Ni2AuAl (F-43m)
functional: r2SCAN
DOS within ~0.2 eV of E_F: 0.585 states/eV per atom
⟨v_F⟩: 5.536 10⁵ m/s

Co₂PtTiSi₂ (P4̄m2), using the Co₂PtNiSi₂ cell parameters
functional: LDA
DOS within ~0.2 eV of E_F: 0.909 states/eV per atom

rhombohedral barium bismuth oxide
functional: PBEsol
DOS within ~0.2 eV of E_F: 0.098 states/eV per atom

V2Rh3Pt (Cmmm), +1.5% shear strain between [010] and [001]
functional: r2SCAN
DOS within ~0.2 eV of E_F: 0.923 states/eV per atom
E_strain: 1.276 meV atom⁻¹
shearing stress (τ): 1.987 GPa

B₄N₃As (Amm2)
functional: LDA
DOS within ~0.2 eV of E_F: 0.032 states/eV per atom

FeCo₂Zn₃ (Cmmm)
functional: r2SCAN
DOS within ~0.2 eV of E_F: 0.522 states/eV per atom
spin polarization near the Fermi level: -48.06 %
largest local spin magnetic moment μ_spin: 2.754 Bohr magnetons

Ag (Im-3m), at 2 GPa
functional: rVV10
DOS within ~0.2 eV of E_F: 0.286 states/eV per atom
⟨v_F⟩: 13.77 10⁵ m/s

VSnO₂ (R3̄m)
functional: HISS
DOS within ~0.2 eV of E_F: 0.097 states/eV per atom
spin polarization near the Fermi level: 2.85 %
largest local spin magnetic moment μ_spin: 1.702 Bohr magnetons

ScP (P-6m2), -1.5% uniaxial strain along [11-20]
functional: rSCAN
DOS within ~0.2 eV of E_F: 0.094 states/eV per atom

Hf₂IrSi₂ (C2/m)
functional: r2SCAN
DOS within ~0.2 eV of E_F: 0.422 states/eV per atom

Heusler FeCo₂Ge (Fm3̄m)
functional: SOGGA
remark: doubtful: the average over energy may be far from the value at the Fermi level itself, and can even change the other way
DOS within ~0.2 eV of E_F: 1.200 states/eV per atom

SrNiMnGe₂ (I4̄m2)
functional: PBEsol
DOS within ~0.2 eV of E_F: 0.667 states/eV per atom
spin polarization near the Fermi level: 9.64 %
largest local spin magnetic moment μ_spin: 2.716 Bohr magnetons

WNi₃ (Pm3̄n)
functional: LDA
DOS within ~0.2 eV of E_F: 0.242 states/eV per atom

Ni₅Au₂Sb (I4/mmm)
functional: PBEsol+SOC
DOS within ~0.2 eV of E_F: 0.720 states/eV per atom

Sn₂BAs (Cmcm)
functional: r2SCAN+SOC
DOS within ~0.2 eV of E_F: 0.410 states/eV per atom

CaLa₂TiP₄ (P2/m), using the CaY₂TiP₄ cell parameters
functional: HSE06
DOS within ~0.2 eV of E_F: 0.111 states/eV per atom